Q: What does PBEsol on r²SCAN+rVV10 geometries give for a substrate-free ZrO2 film 6 cation layers thick, cut parallel to the (101) plane of the tetragonal P42/nmc crystal (indexed on a 3.6 × 3.6 × 5.2 Å cell, with 2 H2O taken up on each face, doped with 1 Ti for Zr per 45 Å² cell, dopants in the middle layers) (remark: not checked against measurements; sensitive to the arrangement of H)?
A: The unsigned change in vacuum-level step relative to the undoped film is 0.02 eV.